| compound | symmetry | case | method | remark | isotropic hyperfine parameter a for zirconium-91 [MHz] |
|---|---|---|---|---|---|
| monoclinic ZrO2 | P21/c | complex formed by an O vacancy defect and a H interstitial, charge -2, spin 1/2, on the O site with 4 Zr at a mean 2.21 Å, about C1 symmetry, nucleus: Zr with 1 H at 1.98 Å and 6 O at 2.12 to 2.31 Å, 3.28 Å from the atom with the most spin | DD-PBE0 on HSE06 geometries | hardly checked against measurements for such a metal; much of the isotropic part may be the PAW potential's error; the isotropic part is numerically unsure by about 3 MHz; the orbital term is left out, and may be large; the isotropic part lacks core polarization | 11.2 |
| ZrHfO4 | Pc | complex formed by a native O interstitial and a native O interstitial, polar orthorhombic phase, Hf and Zr in alternate (001) planes, charge +1, spin 1/2, about C1 symmetry, nucleus: Zr with 7 O at 2.04 to 2.25 Å, 2.18 Å from the atom with the most spin | r2SCAN on HSE06 geometries | this charge is never the stable one; the isotropic part is numerically unsure by about 3 MHz; the isotropic part lacks core polarization; in a test radical the isotropic part was over 25% off the all-electron value | 2.40 |